## SiO2 [Ibam], Ge substituting for Si (site 1 of 2), 1 in 18
DFT (r2SCAN) results
length of lattice vector a: 4.856 Å
lattice parameter b: 10.81 Å
c: 8.955 Å
average of the 4 shortest interatomic distances from the doping site: 1.720 Å
change in average atomic volume: 0.831 %

## rhombohedral Ni₃O₈ [No. 148], point defect N_O (4-fold site), 1 in 24
DFT (r2SCAN) results
remark: not the ground state
length of lattice vector a: 6.583 Å
c: 7.955 Å
d_avg (doped site to nearest atom): 1.358 Å
change in average atomic volume: -0.798 %

## orthorhombic Cs₂ZnS₂ [No. 72]
DFT (r2SCAN) results
length of lattice vector a: 7.271 Å
lattice parameter b: 13.92 Å
c: 6.389 Å

## monoclinic PtPdF₅ [No. 15], point defect Ir_Pt, 1 in 4
DFT (r2SCAN) results
length of lattice vector a: 7.794 Å
lattice parameter b: 11.32 Å
c: 5.324 Å
average of the 4 shortest interatomic distances from the doping site: 1.933 Å
change in average atomic volume: -1.651 %

## triclinic CuFeBr₂I₂ [No. 1], point defect Se_I (site 1 of 2), 1 in 8
hybrid DFT (HSE06) results
length of lattice vector a: 6.270 Å
lattice parameter b: 6.234 Å
c: 6.935 Å
average of the 2 shortest interatomic distances from the doping site: 2.313 Å
change in average atomic volume: -2.648 %

## monoclinic In₃Ga₃P₅As [No. 6], point defect Sn_Ga (site 1 of 3), 1 in 6
DFT (r2SCAN) results
length of lattice vector a: 7.098 Å
lattice parameter b: 4.078 Å
c: 9.960 Å
average of the 4 shortest interatomic distances from the doping site: 2.601 Å
change in average atomic volume: 2.828 %

## orthorhombic Ti₆CuAl₅ [No. 65], point defect Nb_Ti (next to 6 Al, 2 Cu and 4 Ti), 1 in 18
DFT (r2SCAN) results
length of lattice vector a: 3.927 Å
lattice parameter b: 11.70 Å
c: 8.216 Å
average of the 12 shortest interatomic distances from the doping site: 2.810 Å
change in average atomic volume: 0.227 %

## BaSrZn2Sn2 [P-3m1]
DFT (r2SCAN) results
length of lattice vector a: 4.653 Å
c: 9.566 Å
theoretical density: 5.492 g/cm³
mean distance to the closest neighbouring atom: 2.984 Å
minimum atomic pair distance r_min: 2.687 Å